With r2SCAN+SOC, we obtain for GaZr2C [R-3m] a density of states within about 0.4 eV of the Fermi level of 0.330 states/eV per atom.
Calculations on a neutral Ir-on-Bi antisite in IrBiO4 [P-1] (36-atom cell) with DFT-HSE06 yield a density of states within about 0.4 eV of the Fermi level of 0.322 states/eV per atom.
Calculations on Cd substituting for Mg in Mg3Ir2CuIn3 [P-62m] (1 in 9) with r2SCAN+SOC yield a density of states within about 0.4 eV of the Fermi level of 0.401 states/eV per atom.
With DFT-PBEsol, we obtain for TiCo3 [R-3m] a density of states within about 0.4 eV of the Fermi level of 1.282 states/eV per atom, a spin polarisation near the Fermi level of -46.46 % and a largest spin moment on one atom of 1.059 μB.
With r2SCAN+D3(BJ), we obtain for HfTa2TiO8 [Cm] a density of states within about 0.4 eV of the Fermi level of 0.252 states/eV per atom.
With DFT-PBEsol, we obtain for a neutral Cu vacancy (7-fold site) in ScCu9Al2 [C2/m] (36-atom cell) (remark: doubtful: a label or description may not fit the structure that was computed) a density of states within about 0.4 eV of the Fermi level of 0.443 states/eV per atom.
With DFT-HSE06, we obtain for V_P^{0} (4-fold site) in Mn4YBaP4 [P4/mmm] (40-atom cell) a density of states within about 0.4 eV of the Fermi level of 0.361 states/eV per atom, a spin polarisation near the Fermi level of -24.01 %, a net spin moment of the cell of 57.84 μB and a largest spin moment on one atom of 3.815 μB.
With vdW-DF-cx, we obtain for Ni_Cu (site 1 of 4) in Sn5Cu4Au2Pd [P3m1] (1 in 12) a density of states within about 0.4 eV of the Fermi level of 0.417 states/eV per atom.
Calculations on AlGa3NAs3 [Pmm2] with MS0 yield a density of states within about 0.4 eV of the Fermi level of 0.026 states/eV per atom.
Calculations on InRbPo [P21/m] with DFT-PBEsol yield a density of states within about 0.4 eV of the Fermi level of 0.093 states/eV per atom.
With TM, we obtain for Ge_Sn in Sn3Pd2RuMg3 [P-62m] (1 in 9) a density of states within about 0.4 eV of the Fermi level of 0.433 states/eV per atom.
With DFT-r2SCAN, we obtain for N substituting for S (6-fold site) in Nb3S4 [P63/m] (1 in 16) a density of states within about 0.4 eV of the Fermi level of 0.403 states/eV per atom.
Calculations on Hf_Si^{0} (next to 3 Hf, 1 Nb, 9 Si and 1 Ti) in NbTiHf2Si8 [C222] (36-atom cell) with r2SCAN+SOC yield a density of states within about 0.4 eV of the Fermi level of 0.321 states/eV per atom.
Calculations on V_Zr^{0} in PdZr3Hf3Sb2 [P31m] (27-atom cell) with DFT-HSE06 yield a density of states within about 0.4 eV of the Fermi level of 0.573 states/eV per atom.
Calculations on a neutral Ge vacancy in Y6Ge2SbSe3 [P-1] (36-atom cell) with DFT-r2SCAN yield a density of states within about 0.4 eV of the Fermi level of 0.291 states/eV per atom.
With rev-vdW-DF2, we obtain for a neutral Sb vacancy (site 2 of 4) in Sb8Te3 [C2/m] (33-atom cell) a density of states within about 0.4 eV of the Fermi level of 0.301 states/eV per atom.
Calculations on a neutral Sr vacancy in SrPdIn [P-6m2] (36-atom cell) with BEEF-vdW yield a density of states within about 0.4 eV of the Fermi level of 0.617 states/eV per atom.
With PBEsol+D3, we obtain for Zn4La [Cmcm] a density of states within about 0.4 eV of the Fermi level of 0.615 states/eV per atom.
With DFT-r2SCAN, we obtain for Cd_Cu (site 2 of 2) in NiCu4Si2S7 [P1] (1 in 8) a density of states within about 0.4 eV of the Fermi level of 0.175 states/eV per atom, a spin polarisation near the Fermi level of -57.25 %, a net spin moment of the cell of 3 μB and a largest spin moment on one atom of 1.174 μB.
With DFT (LDA), we obtain for Hf2KCsTe4 [Pm] a density of states within about 0.4 eV of the Fermi level of 0.506 states/eV per atom.
Calculations on CuAs2Se [P3m1] with DFT (LDA) yield a density of states within about 0.4 eV of the Fermi level of 0.498 states/eV per atom.
With r2SCAN+D3(BJ)-ATM, we obtain for Zr5Ge4 [P63/mcm] a density of states within about 0.4 eV of the Fermi level of 0.479 states/eV per atom.
With mBEEF, we obtain for Ti_Ta in NbTa2N3 [P63/mmc] (1 in 16) a density of states within about 0.4 eV of the Fermi level of 0.282 states/eV per atom.
Calculations on Al_Sn in SnGa2La2 [P4/mbm] (1 in 6) with DFT-PBEsol yield a density of states within about 0.4 eV of the Fermi level of 0.633 states/eV per atom.
With MS0, we obtain for MoW5Ta2N8 [P1] a density of states within about 0.4 eV of the Fermi level of 0.432 states/eV per atom.
Calculations on V_Hf^{0} in InPd2Hf [P4/mmm] (32-atom cell) with BEEF-vdW yield a density of states within about 0.4 eV of the Fermi level of 0.544 states/eV per atom.
With DFT-HSE06, we obtain for Mg substituting for Sc (13-fold site) in Sc3CoAu2 [P4/mmm] (1 in 12) a density of states within about 0.4 eV of the Fermi level of 0.485 states/eV per atom, a spin polarisation near the Fermi level of 5.56 %, a net spin moment of the cell of 3.781 μB and a largest spin moment on one atom of 1.774 μB.
With DFT-r2SCAN, we obtain for Bi_Sb in InHf6Sb [Pm-3] (1 in 4) a density of states within about 0.4 eV of the Fermi level of 1.014 states/eV per atom.
With DFT (LDA), we obtain for Al substituting for Ge in Pt2Ge [I4/mmm] (1 in 8) a density of states within about 0.4 eV of the Fermi level of 0.291 states/eV per atom.
Calculations on Ta5BaO8 [P4/m] with HISS yield a density of states within about 0.4 eV of the Fermi level of 0.117 states/eV per atom.
Calculations on In_Sc (next to 5 Sb and 1 Te) in Sc4Sb3Te [Cmmm] (1 in 16) with DFT-PBEsol yield a density of states within about 0.4 eV of the Fermi level of 0.346 states/eV per atom.
With r2SCAN+rVV10, we obtain for V_Al^{0} (site 2 of 3) in Al6Ni5Pt [P4/mmm] (48-atom cell) a density of states within about 0.4 eV of the Fermi level of 0.406 states/eV per atom.